Within r²SCAN-D4//ωB97X-D3(BJ), gaseous GaCl2(NHtBu) (name: (tert-butylamido)dichlorogallium) (remark: not checked against measurements) is found to have an adiabatic electron affinity of 1.28 eV and a vertical electron detachment energy of the anion of 2.69 eV.
gaseous Pt (name: platinum atom) was studied in ωB97M-V//ωB97X-D3(BJ) (remark: not checked against measurements; a ground state's spin is unsure), where its adiabatic electron affinity equals 1.74 eV.
Within ωB97M-V//ωB97X-D3(BJ), gaseous CF3OCH2 (remark: not checked against measurements) is found to have an adiabatic EA with rearrangement of the anion of 2.20 eV.
Within B2GP-PLYP-D3(BJ)//ωB97X-D3(BJ), gaseous Mo(iPrCp)H2 (name: dihydrido(isopropylcyclopentadienyl)molybdenum) (remark: not checked against measurements; a ground state's spin is unsure) is found to have an adiabatic electron affinity of 1.02 eV and a vertical electron detachment energy of the anion of 1.18 eV.
Within ωB97M-V//ωB97X-D3(BJ), gaseous TaCl3(StBu) (name: (tert-butanethiolato)trichlorotantalum) (remark: not checked against measurements) is found to have an adiabatic electron affinity of 1.63 eV.
gaseous Bi(vinyl)3 (name: trivinylbismuth) was studied in PBE0-D3(BJ)//ωB97X-D3(BJ) (remark: not checked against measurements; the ion is at best metastable), where its adiabatic electron affinity equals -0.18 eV and its vertical electron detachment energy of the anion equals 0.66 eV.
Within PBE0-D3(BJ)//ωB97X-D3(BJ), gaseous InMe2(dmp) (name: (3-dimethylaminopropyl)dimethylindium (DADI)) (remark: not checked against measurements; the ion is at best metastable; a dipole-bound anion wouldn't show in this basis) is found to have an adiabatic EA with rearrangement of the anion of -0.35 eV.
gaseous HfCl(OMe)3 (name: chlorotrimethoxohafnium) was studied in PBE0-D3(BJ)//ωB97X-D3(BJ) (remark: not checked against measurements; the ion is at best metastable; a dipole-bound anion wouldn't show in this basis), where its adiabatic electron affinity equals -0.26 eV.
Within CCSD(T)//ωB97X-D3(BJ), gaseous SbH2Ph (name: dihydrido(phenyl)antimony) (remark: not checked against measurements; the ion is at best metastable) is found to have an adiabatic electron affinity of -0.33 eV and a vertical electron detachment energy of the anion of 0.66 eV.
gaseous CH2F (name: fluoromethyl radical) was studied in r²SCAN-D4//ωB97X-D3(BJ) (remark: this method's mean absolute error is over its lab check's limit), where its adiabatic electron affinity equals -0.01 eV.
gaseous Si(CF3)F (name: fluoro(trifluoromethyl)silicon) was studied in B2GP-PLYP-D3(BJ)//ωB97X-D3(BJ), where its adiabatic electron affinity equals 1.37 eV.
Within r²SCAN-D4//ωB97X-D3(BJ), gaseous IrCp(CO)(CNMe) (name: carbonyl(cyclopentadienyl)(methyl isocyanide)iridium) (remark: not checked against measurements; the ion is at best metastable; a dipole-bound anion wouldn't show in this basis) is found to have an adiabatic electron affinity of 0.16 eV.